Simulation summary

In4Al2N3AsP2 (R3, rhombohedral) by r2SCAN => heat of formation -0.19 eV per atom
Sn2Si3C2Ge3 (I-4m2, tetragonal) by r2SCAN (remark: doubtful: it includes the strain energy of another functional's geometry) => heat of formation 0.39 eV per atom